Within r²SCAN, the point defect Mg_Sn⁰ in Mg5Sn2 (#15) (28-site supercell) is found to have a density of states N(E) averaged over approximately EF ± 0.4 eV of 0.325 states/eV per atom.

A neutral Mn interstitial in MnCr2S4 (P-1) (28-atom cell) was studied in PBEsol, where its maximum displacement of a host atom from its unrelaxed position equals 0.165 Å.